DFT results

crystal, system, functional, ⟨d(Br-Hf)⟩ to the surface before the kick [Å], Bader charge on the kicked Br atom before the kick [e], "avg. Bader charge (bonded Hf neighbors, pre-kick) [e]"
"monoclinic HfO2(-111) with a hydroxylated surface of 2.3 μ1-OH and 2.3 bridging OH per nm², in which 0.8 OH per nm² were replaced by Br", "recoil ejection of Br from the surface, kick along the outward normal to the Br atom, which has 3 Br-Hf bonds to the surface and is outermost, 1.31 nm² cell at 0 K", DFT-r2SCAN, 3.27, -0.72, 2.62